The etch step *OH + *OH → *O + H2O(g) (H2O forming from OH and a neighbouring OH; once the site has reacted with 2 HBr) on clean (10-10) face of ZnO in the wurtzite structure (periodic slab with a lateral area of 1.34 nm²) was studied in RPBE//r2SCAN+rVV10 (remark: not checked against measurements; the initial surface may have a lower form), where its kinetic barrier equals 1.81 eV and its backward barrier from the surface-bound products equals 0.77 eV.
Within HSE06-D3(BJ)//r2SCAN+rVV10, the reaction SiH3Cl(g) → SiH3* + Cl* (dissociative adsorption) at the two atoms of one dimer (bare Ge and bare Ge) on 2×1-reconstructed Ge(001), otherwise Cl-terminated (2.56 nm² slab cell) (remark: r2SCAN+rVV10 missed its lab check on barriers) is found to have a transition-state energy relative to the adsorbed state of 0.60 eV, an apparent barrier referenced to separated reactants of -0.24 eV and a reverse activation barrier Ea(rev) of 1.46 eV.
Within rev-vdW-DF2//r2SCAN+rVV10, the ligand transfer Cl* + Zn(C2H5)2 → C2H5* + ZnCl(C2H5), which hands C2H5 to a top Cu atom (originally bonded to 3 Cl) on CuCl (110) surface (lateral cell area of 1.60 nm²) (remark: r2SCAN+rVV10 missed its lab check on barriers; the saddle may be that of another motion; the whole slab distorted, so it may not be the real surface) is found to have a ΔE‡ relative to the adsorbed state of 0.54 eV, an energy of the TS referenced to the separated reactants of -0.06 eV and a backward barrier from the adsorbed product state of 0.09 eV.
The reaction OH* + MeOH → OMe* + H2O (surface group's replacement) on hydroxylated bixbyite Y2O3(111), with 3.1 bridging OH per nm² (1.94 nm² cell) was studied in RPBE//r2SCAN+rVV10 (remark: not checked against measurements; the product isn't quite the equation's), where its transition-state energy above the adsorbed reactants equals 0.39 eV, its E(TS) − E(separated reactants) equals -0.16 eV, its backward activation energy from the adsorbed product complex equals 0.31 eV and its overall barrier Eb (biggest climb from any state to a downstream state, up to and including desorption) equals 0.73 eV.
Within rev-vdW-DF2//r2SCAN+rVV10, the reaction O-H* + (O)2Zr(NEtMe)2* → (O)3Zr(NEtMe)* + HNEtMe (later ligand exchange; following O-H* + Zr(NEtMe)4 → O-Zr(NEtMe)3* + HNEtMe and then O-H* + O-Zr(NEtMe)3* → (O)2Zr(NEtMe)2* + HNEtMe; the grafted Zr is bonded to two O and one OH of the surface) on α-Al2O3(0001) hydroxylated to 15.3 bridging OH/nm² (periodic cell with a 1.37 nm² cross section) (remark: r2SCAN+rVV10 missed its lab check on barriers) is found to have a barrier height ΔE‡ of 0.08 eV, a backward activation energy from the adsorbed product complex of 0.72 eV and an overall barrier Eb (biggest climb from any state to a downstream state, up to and including desorption) of 0.80 eV.
Within HSE06-D3(BJ)//r2SCAN+rVV10, the ligand transfer F* + AlCl(CH3)2 → Cl* + AlF(CH3)2, which hands Cl to a top In atom (originally bonded to 6 F; already with 1 Cl in place of as many F) on InF3(01-12) (1.17 nm² cell) (remark: r2SCAN+rVV10 missed its lab check on barriers; a barrierless path may exist; a higher saddle may lie on the way; a lower path may exist; other bonds change too; the barrier may be largely the molecule's release from another site) is found to have a ΔE‡ relative to the adsorbed state of 1.34 eV, an energy of the TS referenced to the separated reactants of -0.82 eV and a backward barrier from the adsorbed product state of 1.67 eV.
The ligand transfer F* + SiHCl(CH3)2 → H* + SiFCl(CH3)2, which hands H to a top Mg atom (originally bonded to 5 F) on MgF2 (110) surface (lateral cell area of 1.58 nm²) was studied in RPBE//r2SCAN+rVV10 (remark: r2SCAN+rVV10 missed its lab check on barriers; a lower path may exist; the barrier may be largely the molecule's release from another site), where its ΔE‡ relative to the adsorbed state equals 1.75 eV, its energy of the TS referenced to the separated reactants equals 1.63 eV and its backward barrier from the adsorbed product state equals -0.05 eV.
The reaction Zn-O-H* + InMe3 → Zn-O-InMe2* + CH4 (next cycle's ligand exchange; following O-H* + ZnMe2 → O-ZnMe* + CH4 and then O-ZnMe* + H2O → O-Zn(OH)* + CH4; the grafted Zn is bonded to one O and one OH of the surface) on α-cristobalite SiO2(101) with a single-silanol surface concentration of 4.9 × 10¹⁴ cm⁻² (periodic cell with a 1.63 nm² cross section) was studied in RPBE//r2SCAN+rVV10 (remark: r2SCAN+rVV10 missed its lab check on barriers; a lower path may exist), where its transition-state energy above the adsorbed reactants equals 1.05 eV and its E(TS) − E(separated reactants) equals 0.88 eV.